Computed values

| formula | symmetry | case | theory | remark | result |
|---|---|---|---|---|---|
| nickel monoaluminide | #221 | unsupported (110) film with a thickness of 1.42 nm, made, thickness 7 ML, temperature 300 K, current direction [11̄0] | RPBE on rescaled r2SCAN geometries | not checked against measurements | G_ball/W (ΔEF = -0.2 eV) 15.8 G₀/nm; G_ball/W (ΔEF = -0.1 eV) 16.6 G₀/nm; G_ball/W (ΔEF = +0.1 eV) 18.0 G₀/nm; G_ball/W (ΔEF = +0.2 eV) 17.7 G₀/nm |
| antipolar orthorhombic (Pbca) Hf0.5Zr0.5O2 with Si on 6.25% of the cation sites | - | clamped to the polar phase's (111) plane at +1% biaxial strain, in its own lowest orientation, one quasi-random Hf15Zr15Si2O64 cell | DFT (PBEsol) | not checked against measurements | calculated E_gap (counting any defect levels) 3.58 eV |
| beta-gallium oxide | #12 | pair made of a Ga vacancy defect and Al incorporated on the Ga sublattice, charge -1, spin 1, on the Ga site with 4 O at a mean 1.84 Å and the Ga site with 4 O at a mean 1.84 Å, about C2h symmetry, nucleus: Ga with 4 O at 1.82 to 1.86 Å, 4.28 Å from the atom with the most spin, mean of 2 alike | DD-PBE0 on HSE06 geometries | the isotropic part lacks core polarization | ⁶⁹Ga isotropic hyperfine coupling -1.89 MHz; dipolar hyperfine coupling T(⁶⁹Ga) (A∥ = A_iso + 2T) 0.18 MHz |
| α-cristobalite SiO2(101) with 4.9 single silanols per nm² | - | reaction O-HfBr3* + NH3 → O-HfBr2(NH2)* + HBr (co-reactant's ligand exchange; following O-H* + HfBr4 → O-HfBr3* + HBr; the grafted Hf is bonded to one O and one OH of the surface), 1.63 nm² cell | rev-vdW-DF2//r2SCAN+rVV10 | not checked against measurements | pre-reaction adsorption energy, negative when bound -1.14 eV; overall reaction energy, from separated reactants to separated products 0.86 eV; reaction energy from separated reactants to separated products, best site found 0.75 eV; reaction energy ΔE, separated reactants → adsorbed products (before desorption) 0.34 eV; energy required to desorb the gaseous product 0.52 eV |
| rutile-type TiO₂ with 1 Ba and 2 Ta substituted on the Ti sublattice per 8-formula-unit cell | - | lowest-energy config. found, stress = 0, SG Cm | r2SCAN+rVV10 | not checked against measurements; the rutile cell is probably only metastable; the rutile cell is partly reconstructed | maximum displacement of oxygen atoms from their ideal sites 0.85 Å |
| single gas-phase pair of neutral S and W atoms | - | lowest electronic state found, positive when W carries the partial positive charge | scalar-relativistic r2SCAN | - | permanent dipole moment (PDM) at R = 1.2 Å -0.87 D; permanent dipole moment (PDM) at R = 1.3 Å -0.48 D; permanent dipole moment (PDM) at R = 1.4 Å 0.13 D; permanent dipole moment (PDM) at R = 1.5 Å 0.52 D; permanent dipole moment (PDM) at R = 1.6 Å 0.81 D; permanent dipole moment (PDM) at R = 1.8 Å 1.34 D |
| a bilayer of α-In2Se3 (fourfold side down) on α-In2Se3 (fourfold side up) midway between AcBbA BcCaB and AcBbA CaAbC stacking | - | at -2% biaxial strain, sites lettered from the bottom, anions in capitals | optB86b-vdW | not checked against measurements; a layer's own planes slip at some shifts, so it may keep its form only by symmetry; sensitive to the choice of valence shells | energy difference from the AcBbA BcCaB-stacked bilayer 18.24 meV per unit cell; distance from the top atomic plane of the lower layer to the bottom atomic plane of the upper layer 3.190 Å |
| parallel-stacked bilayer MoS₂ in AbA AbA registry | - | biaxially strained by -4%, stacking written from the bottom layer up, anion sites capitalized | rev-vdW-DF2 | not checked against measurements; sensitive to the choice of valence shells | relative energy with respect to AbA BcB stacking 60.82 meV per unit cell; distance from the top atomic plane of the lower layer to the bottom atomic plane of the upper layer 3.636 Å |
| H₃PO₄-assisted hydrolysis of the Si–N bond in the silicon nitride cluster model Si(NH₂)₂(OH)-NHSiH₃ in aqueous solution | - | 3 additional explicit water molecules, 1 M etchant, associative mechanism | ωB97M-V/SMD//B3LYP-D4 | this method missed its lab check | electronic energy of the seventh transition state relative to the separated reactants (H transfer) -103.2 kJ/mol; electronic energy of the seventh intermediate relative to the separated reactants (adduct) -123.3 kJ/mol; electronic energy of the eighth transition state relative to the separated reactants (Si-N breaks) -94.3 kJ/mol; ΔEel(separated reactants → product complex) -108.1 kJ/mol |
| gaseous Hf(NEtMe)2 | - | name: bis(ethylmethylamido)hafnium | ωB97M-V//ωB97X-D3(BJ) | not checked against measurements; more diffuse functions might bind the anion more | adiabatic electron affinity Eea 0.02 eV; anion vertical detachment energy 0.14 eV |
| Si(100)-(2×1) surface made up of H–Si–Si–NH₂ dimers with all NH₂ groups on one side of the row | - | gain peak (mostly the antisymmetric C-H stretch of CH3 bonded to Si) in the infrared difference spectrum (after less before, reacting groups only, field normal to the surface, 20 cm-1 line width) of the step N-H* + SiMe3(NMe2) → N-SiMe3* + HNMe2, cell area 1.2 nm² | r2SCAN+rVV10 | the product may have lower forms | ω_harm 3093 cm-1 |
| tetragonal strontium titanate | #140 | Ti vacancy defect, charge -3, spin 1/2, about C1 symmetry, nucleus: Ti with 6 O at 1.85 to 2.07 Å, 3.94 Å from the atom with the most spin | HSE06 hybrid DFT | this charge is never the stable one; some of the distortion may be the host's own | smallest-magnitude principal value of the ⁴⁷Ti hyperfine tensor 0.35 MHz; ⁴⁷Ti principal hyperfine coupling constant (intermediate in magnitude) 1.16 MHz; ⁴⁷Ti hyperfine matrix eigenvalue with the largest absolute value 1.25 MHz; core-polarization (CP) term of the ⁴⁷Ti contact hyperfine interaction -0.34 MHz |
| clean Cu(111) surface after addition of 1.5 Br/nm² | - | recoil ejection of Br from the surface, 3.488 eV Br recoil perpendicular to and away from the surface, outermost site, 3 Br–Cu surface bonds, cell area 0.66 nm², 0 K, one run | r2SCAN molecular dynamics | - | PE gain (t = 21.04 fs) 0.62 eV; PE gain (t = 39.23 fs) 1.31 eV; PE gain (t = 65.46 fs) 2.06 eV; PE gain (t = 92.57 fs) 2.53 eV; PE gain (t = 134.42 fs) 2.76 eV |
| gas-phase reaction CH3CCH → CH2CCH + H | - | - | ωB97M(2)//PBE0-D3(BJ) | - | enthalpy of reaction at 298 K 385.9 kJ/mol |
| amorphous multicomponent oxide with In, Ga and Zn cations in a mole ratio of 1:1:2 | - | metal with a share of the trapped electrons at interstitial H (charge -1; with two electrons trapped on metals) | HSE06 ΔSCF on r2SCAN geometries | not checked against measurements; a learned potential made the glass; some sites may ionize in a larger cell; some sites aren't minima in HSE06; most sites include a lasting rearrangement of the glass; most sites are probably less stable than at charge +1 | 1σ spread of the In 3d core-level binding-energy shift over 20 sites where that atom is In 0.32 eV |
| OSG network (SiCOH) of composition Si₂₂C₂₂O₃₃H₆₆ with as many CH3 groups as silicon atoms | - | reaction Si-O + HBr → Si-Br + H-O of one molecule with one Si-O bond, one site selected for low final-state energy, d(Si–O) = 1.65 Å, ∠Si–O–Si = 128°, attacked Si with 3 O and 1 C neighbors, leaving O with 2 Si | r2SCAN+rVV10 | barely checked against measurements; the glass is a bond-switching model; probably about 0.2 eV too low, to judge by coupled cluster on molecules | reaction barrier measured from the free molecule and the empty glass 1.08 eV; reaction barrier measured from the molecule's most stable state beside the bond 1.26 eV |
| ordered Hf₀.₅Zr₀.₅O₂ | #7 | pair made of an O vacancy defect and Al incorporated on the Zr sublattice, polar orthorhombic phase, Hf and Zr in alternate (001) planes, charge +2, spin 1/2, on the O site with 2 Hf and 2 Zr at a mean 2.19 Å, about C1 symmetry, nucleus: O with 1 Al at 1.95 Å, 1 Hf at 2.34 Å and 1 Zr at 2.51 Å, with the most spin | r2SCAN on HSE06 geometries | - | oxygen-17 quadrupole coupling constant (QCC) -11.5 MHz; spin-up minus spin-down electron count in the atom's Voronoi cell 0.720 electrons |
| HfO₂ in the tetragonal P42/nmc structure with Ca replacing 3.12% of the cations, charge-balanced by vacancies on 1.56% of the O sites | - | stress-free, Hf₃₁CaO₆₃ SQS supercell, one configuration | HSE06 on r2SCAN+rVV10 geometries | the same calculation in r2SCAN+rVV10 missed its lab check | total energy difference with respect to the polar Pca2_1 polymorph 54.1 meV per formula unit |
| hydroxylated α-Al₂O₃(0001) (15.3 bridging OH/nm²) | - | band of the O-H stretch of weakly hydrogen-bonded OH bonded to two Al (3 modes per cell) at the reacting site after the step O-H* + MoCl5 → O-MoCl4* + HCl, cell area 1.4 nm² | r2SCAN+rVV10 | such values missed their lab check in r2SCAN+rVV10; the product may have lower forms | minimum harmonic wavenumber among the band's modes 3708 cm-1; position of the band's highest-lying mode in the harmonic approximation 3733 cm-1 |
| SiHCl_ads → SiCl_ads + H_ads on silicon-terminated Mo₅Si₃(110) | - | - | RPBE//rev-vdW-DF2 | - | ETS − EIS, with the adsorbed reactant as initial state 0.40 eV |
| pristine Mo(110) | - | reaction C3H10NSi* + H2 → C3H11NSi + H* at a full inhibitor layer of hexamethyldisilazane (bound by SiMe3(NHSiMe3) → SiC3H10N* + SiC3H9*; 1.3 per nm²), A = 1.54 nm², P = 10 Pa | transition-state theory on r2SCAN+rVV10 | this method missed its lab check on layers' densities and losses; a barrierless path may exist; a higher saddle may lie on the way | lg(r_net / s⁻¹) per site, competing pathways excluded, T = 150 °C -12.0; lg(r_net / s⁻¹) per site, competing pathways excluded, T = 250 °C -6.2; lg(r_net / s⁻¹) per site, competing pathways excluded, T = 350 °C -2.5; lg(r_net / s⁻¹) per site, competing pathways excluded, T = 450 °C -0.1 |
| gaseous Ni(EtCp)(OH)⁺ | - | cation of: (ethylcyclopentadienyl)(hydroxo)nickel | ωB97M-V//ωB97X-D3(BJ) | spin-contaminated | spin degeneracy of the electronic ground state 2 |
| IrAl(110) (Al/Ir-terminated) with an acac adlayer | - | 1.02 nm² cell, acac: acetylacetonate | RPBE//rev-vdW-DF2 | not checked against measurements | ΔEf per adsorbate at θ = 1.0 nm⁻² (ref. CH₄(g), H₂O(g), H₂(g)) 6.31 eV; ΔEf per adsorbate at θ = 2.0 nm⁻² (ref. CH₄(g), H₂O(g), H₂(g)) 6.47 eV; ΔEf per adsorbate at θ = 4.9 nm⁻² (ref. CH₄(g), H₂O(g), H₂(g)) 7.45 eV |
| amorphous In-Ga-Zn oxide (In:Ga:Zn = 1:3:2) | - | O atom (bonded to 1 In, 1 Ga and 1 Zn; 3.60 Å from the defect) at interstitial H (charge +1; as a hydroxyl; nearest metals Ga at 2.4 Å, Ga at 2.5 Å, Ga at 2.5 Å, Ga at 2.7 Å and In at 3.2 Å) | r2SCAN meta-GGA | not checked against measurements; a learned potential made the glass; without the cell's charged background, about 0.2 eV higher per unit of positive charge; with the core hole its sign may differ | initial-state O 1s core-level shift (CLS) from the mean O binding energy in the defect-free film -0.20 eV; initial-state O 1s core-level binding energy shift relative to the same atom in the defect-free structure 0.39 eV |
| gas-phase reaction Ta(NtBu)(NEtMe)3 + H2O → Ta(NtBu)(NEtMe)2(OH) + HNEtMe | - | - | r2SCAN-D4//PBE0-D3(BJ) | not checked against measurements; the reactants first form a complex; the barrier from the reactants' complex may be much higher | one-step activation enthalpy at 298 K relative to the separated reactants -18.0 kJ/mol |
| tungsten disilicide | #139 | randomly located hydrogen interstitial defects (H_i), 12.2 defects per 100 lattice sites, static lattice, directionally averaged | PBEsol + Kubo-Greenwood | not checked against measurements; the host has few or slow carriers, so it may be off severalfold | ρ0 12.9 micro-ohm cm; residual electrical resistivity normalized by defect concentration 1.1 μΩ cm per % of sites |
| SiMe3(NMe2) adsorbed on bare CoSi2(111), ending in a Si-Co-Si trilayer | - | coverage 0.91 per nm², intact | r2SCAN+rVV10 | not checked against measurements | electronic adsorption energy ΔE_ads, exothermic negative -1.11 eV |
| titanium | #194 | In_Ti at the (0001) I2 stacking fault | PBEsol on r2SCAN geometries | not checked against measurements | E_seg at the site nearest the fault plane, negative for binding -0.360 eV |
| first transition state (TS1) along the pathway by which HF breaks the Ge–O bond of GeCl(OH)₂-OGeH₃ (a cluster representing GeO₂) in water | - | 3 further explicit waters, etchant at 1 mol/L, associative path; at this point: Ge-F forms and 2 H transfers | B3LYP-D4/C-PCM | - | r(Ge–O_leaving) 1.764 Å; magnitude of the imaginary wavenumber 149 cm-1; bond-forming Ge–F distance 2.415 Å; angle of the bond being formed to the leaving-group bond 84 ° |
| R-stacked bilayer of trigonal prismatic WS₂ with the top-layer anions directly above the bottom-layer metal atoms | - | notation starts at the bottom, capitals mark anions, charge added by symmetric dual gating, carriers thermalized at 300 K, structure kept fixed, step is the potential change from the lower vacuum to the upper, each extrapolated to the plane centered between the outermost atoms | rev-vdW-DF2 | the same calculation in r2SCAN+rVV10 missed its lab check | electrostatic potential step Δφ at a 2D hole density of 3×10¹³ cm⁻² -43.4 mV; electrostatic potential step Δφ at a 2D hole density of 1×10¹³ cm⁻² -54.3 mV; electrostatic potential step Δφ at a 2D hole density of 0.3×10¹³ cm⁻² -58.9 mV; electrostatic potential step without doping -61.1 mV; ΔV at ne = 0.3×10¹³ cm⁻² -55.0 mV; ΔV at ne = 1×10¹³ cm⁻² -43.4 mV |
| oxygen vacancy in amorphous In–Ga–Zn–O (In:Ga:Zn = 3:1:2) | - | EF = E_CBM, μ = ½E(O₂) | HSE06 hybrid DFT | a learned potential made the glass; not checked against measurements | σ(E_f) over sites, q = +2 0.60 eV |
| zincblende indium antimonide | - | B incorporated on the In sublattice | HSE06 hybrid DFT | this method missed its lab check | only stable charge state 0.00 e |